GGA-PBEsol run on In4GaAlP6 (Cm), +3.38% shear strain between [001] and [010] finished: average distance from each atom to its closest neighbor = 2.459 Å, min. Ga–1NN distance = 2.393 Å, d_max from Ga to its first coordination shell = 2.398 Å
PBE+D3(BJ) run on trigonal TaSSe (P3m1, No. 156), in the HfSSe lattice finished: average distance from each atom to its closest neighbor = 2.566 Å, average Ta-site bond length (6 nearest neighbors) = 2.586 Å
r²SCAN run on orthorhombic silica (C2221, No. 20), (100) biaxial strain, ε_∥ = -4.5%, ε_⊥ = 0 finished: average distance from each atom to its closest neighbor = 1.602 Å, min. Si–1NN distance = 1.591 Å, d_max from Si to its first coordination shell = 1.619 Å
r²SCAN run on cubic BiBa2SbO6, (001) biaxial strain, ε_∥ = +2.4%, ε_⊥ = 0 finished: average distance from each atom to its closest neighbor = 2.254 Å, min. O–1NN distance = 1.995 Å, d_max from O to its first coordination shell = 2.028 Å
GGA-PBE run on rhombohedral BiNaO2 (R-3m, No. 166), (10-10) biaxial strain, ε_∥ = +4.5%, ε_⊥ = 0 finished: average distance from each atom to its closest neighbor = 2.497 Å, min. Bi–1NN distance = 2.453 Å, d_max from Bi to its first coordination shell = 2.482 Å
r²SCAN run on monoclinic ordered In0.75Al0.25N (Pc, No. 7), (001) biaxial strain, ε_∥ = +2%, ε_⊥ = 0 finished: average distance from each atom to its closest neighbor = 2.046 Å, min. In–1NN distance = 2.146 Å, d_max from In to its first coordination shell = 2.260 Å
DFT-LDA run on AgSnF6 (P-1), +3% biaxial strain in the (001) plane, other dimensions held finished: average distance from each atom to its closest neighbor = 1.989 Å, min. Ag–1NN distance = 2.081 Å, d_max from Ag to its first coordination shell = 2.087 Å
GGA-PBEsol run on tetragonal Ag2SrSi2 (I4/mmm, No. 139), (001) biaxial strain, ε_∥ = +3%, ε_⊥ = 0 finished: average distance from each atom to its closest neighbor = 2.679 Å, min. Ag–1NN distance = 2.642 Å, d_max from Ag to its first coordination shell = 2.642 Å
DFT-LDA run on monoclinic SbPO5 (C2/c, No. 15), +3.6% [010]/[100] shear strain finished: average distance from each atom to its closest neighbor = 1.644 Å, min. Sb–1NN distance = 1.914 Å, d_max from Sb to its first coordination shell = 2.012 Å
GGA-PBEsol run on orthorhombic ordered NbAs0.5P0.5 (Imm2, No. 44), +4.5% [010]/[100] shear strain finished: average distance from each atom to its closest neighbor = 2.512 Å, min. As–1NN distance = 2.540 Å, d_max from As to its first coordination shell = 2.639 Å
GGA-PBE run on BaAu4Bi2 (R-3m), +2% biaxial strain in the (0001) plane, other dimensions held finished: average distance from each atom to its closest neighbor = 3.030 Å, min. Bi–1NN distance = 2.911 Å, d_max from Bi to its first coordination shell = 3.008 Å
GGA-PBEsol run on GaAlNP (Cm), -3% biaxial strain in the (010) plane, other dimensions held finished: average distance from each atom to its closest neighbor = 2.019 Å, min. Ga–1NN distance = 1.956 Å, d_max from Ga to its first coordination shell = 2.228 Å
GGA-PBEsol run on LiBiO3 (R-3), on the lattice of LiNbO3 finished: average distance from each atom to its closest neighbor = 2.000 Å, average Bi-site bond length (6 nearest neighbors) = 2.099 Å
GGA-PBE run on rhombohedral NbCuO3 (R-3, No. 148) (remark: doubtful) finished: average distance from each atom to its closest neighbor = 1.951 Å, cell length c = 14.59 Å, closest interatomic contact involving copper = 2.073 Å
GGA-PBEsol run on La2PtO4 (I4/mmm), on the lattice of La2NiO4 finished: average distance from each atom to its closest neighbor = 2.016 Å, average Pt-site bond length (4 nearest neighbors) = 1.877 Å
GGA-PBEsol run on cubic AlMn2Nb (Fm-3m, No. 225), in the VMn2Al lattice finished: average distance from each atom to its closest neighbor = 2.486 Å, average Nb-site bond length (8 nearest neighbors) = 2.486 Å
PBE+D3(BJ) run on monoclinic PtVSe4 (P2/m, No. 10), in the VPtS4 lattice finished: average distance from each atom to its closest neighbor = 2.445 Å, average Se-site bond length (3 nearest neighbors) = 2.463 Å
GGA-PBE run on ScPb2NbO6 (Pmm2), +1.5% shear strain between [010] and [001] finished: average distance from each atom to its closest neighbor = 2.043 Å, min. Nb–1NN distance = 1.809 Å, d_max from Nb to its first coordination shell = 2.039 Å
GGA-PBEsol run on Cr2IBr5, sheet, -1% biaxial strain in its plane finished: average distance from each atom to its closest neighbor = 2.497 Å, thickness t measured between outermost atomic centres = 3.054 Å, min. Cr–1NN distance = 2.472 Å, d_max from Cr to its first coordination shell = 2.662 Å
GGA-PBEsol run on rhombohedral Ni3PtCo3 (R3m, No. 160), +2% strain along [0001], no Poisson relaxation finished: average distance from each atom to its closest neighbor = 2.480 Å, min. Ni–1NN distance = 2.461 Å, d_max from Ni to its first coordination shell = 2.683 Å
GGA-PBE run on monoclinic ordered Sn0.3Ge0.4Si0.3 (Cm, No. 8), (100) biaxial strain, ε_∥ = +1.6%, ε_⊥ = 0 finished: average distance from each atom to its closest neighbor = 2.547 Å, min. Sn–1NN distance = 2.609 Å, d_max from Sn to its first coordination shell = 2.717 Å
GGA-PBEsol run on monoclinic ordered Ge0.5Si2.5N4 (Pm, No. 6), (010) biaxial strain, ε_∥ = +3%, ε_⊥ = 0 finished: average distance from each atom to its closest neighbor = 1.774 Å, min. Ge–1NN distance = 1.827 Å, d_max from Ge to its first coordination shell = 1.879 Å
GGA-PBE run on rhombohedral TiBi2ScO6 (R3, No. 146), (0001) biaxial strain, ε_∥ = -4.5%, ε_⊥ = 0 finished: average distance from each atom to its closest neighbor = 2.050 Å, min. Bi–1NN distance = 2.365 Å, d_max from Bi to its first coordination shell = 2.545 Å
GGA-PBEsol run on rhombohedral ordered Sn0.5Ge0.5Te (R-3m, No. 166), +2% strain along [11-20], no Poisson relaxation finished: average distance from each atom to its closest neighbor = 3.013 Å, min. Sn–1NN distance = 3.126 Å, d_max from Sn to its first coordination shell = 3.156 Å
r²SCAN run on Na3VO4 (I-42m), on the lattice of Ag3VO4 finished: average distance from each atom to its closest neighbor = 1.945 Å, average Na-site bond length (4 nearest neighbors) = 2.319 Å
GGA-PBE run on Mn3Ir (P63/mmc), +2.4% biaxial strain in the (10-10) plane, other dimensions held finished: average distance from each atom to its closest neighbor = 2.476 Å, min. Mn–1NN distance = 2.436 Å, d_max from Mn to its first coordination shell = 2.833 Å
GGA-PBE run on ReMoO6 (P21/m), +4.5% shear strain between [001] and [010] finished: average distance from each atom to its closest neighbor = 1.843 Å, min. Re–1NN distance = 1.802 Å, d_max from Re to its first coordination shell = 2.024 Å
GGA-PBE run on monoclinic ordered Ge0.5Si0.5O2 (C2, No. 5), (001) biaxial strain, ε_∥ = -3.6%, ε_⊥ = 0 finished: average distance from each atom to its closest neighbor = 1.656 Å, min. Ge–1NN distance = 1.739 Å, d_max from Ge to its first coordination shell = 1.758 Å
GGA-PBEsol run on ferroelectric sodium nitrite, +3% [001]/[100] shear strain finished: average distance from each atom to its closest neighbor = 1.565 Å, min. O–1NN distance = 1.267 Å, d_max from O to its first coordination shell = 1.267 Å
GGA-PBE run on monoclinic zinc metastannate (C2/m, No. 12), (100) biaxial strain, ε_∥ = +1.6%, ε_⊥ = 0 finished: average distance from each atom to its closest neighbor = 2.006 Å, min. Zn–1NN distance = 1.952 Å, d_max from Zn to its first coordination shell = 2.091 Å
GGA-PBEsol run on cubic lutetium monotelluride (Fm-3m, No. 225), in the LaTe lattice finished: average distance from each atom to its closest neighbor = 3.194 Å, average Lu-site bond length (6 nearest neighbors) = 3.194 Å
GGA-PBEsol run on cubic FePt (Pm-3m, No. 221), in the CoFe lattice finished: average distance from each atom to its closest neighbor = 2.424 Å, average Pt-site bond length (8 nearest neighbors) = 2.424 Å